DFT results

NH$_2$/MoSi$_2$(110) adlayer (tetragonal, Mo/Si-terminated substrate), simulation cell of 1.25 nm² in the surface plane / r2SCAN+rVV10//rev-vdW-DF2 (remark: not checked against measurements; the surface itself rearranges; at best metastable in rev-vdW-DF2) / mean formation energy per adsorbate (15.2 per nm², against NH3(g) and H2(g)) 0.06 eV
nickel monosilicide in #62, unsupported (100) film with a thickness of 0.51 nm, made, 8 atomic planes, both surfaces ending in Si 0.87 Å above the adjacent Ni plane as cut / RPBE on rescaled r2SCAN geometries (remark: not checked against measurements) / excess energy over the bulk crystal (0 K) 0.554 eV/atom / excess energy per nominal surface area (0 K) 1.85 J/m²
c-elemental silicon, complex of a lattice vacancy and fluorine in an interstitial position, charge 0, spin 1/2, about Cs symmetry, nucleus: Si with 4 Si at 2.35 to 2.36 Å, 5.82 Å from the atom with the most spin / HSE06 hybrid DFT (remark: the isotropic part lacks core polarization) / principal ²⁹Si hyperfine value (smallest in size) -17.9 MHz / principal ²⁹Si hyperfine value (middle in size) -18.4 MHz / principal ²⁹Si hyperfine value (largest in size) -24.5 MHz
clean ruthenium (0001) surface, tricarbonyl(trimethylenemethane)ruthenium adsorbed on a full inhibitor layer of benzaldehyde (bound by benzaldehyde → C7H5O* + ½ H2; 2.5 per nm²), lateral cell area: 1.57 nm² / transition-state theory on r2SCAN+rVV10 (remark: not checked against measurements; with estimated vibrations) / Arrhenius activation energy of molecular desorption (250 °C) 0.65 eV / log10 of the prefactor of molecular desorption in s⁻¹ (250 °C) 17.6 / log10 of the rate constant of molecular desorption in s⁻¹ (150 °C) 9.8 / log10 of the rate constant of molecular desorption in s⁻¹ (250 °C) 11.3 / log10 of the rate constant of molecular desorption in s⁻¹ (350 °C) 12.3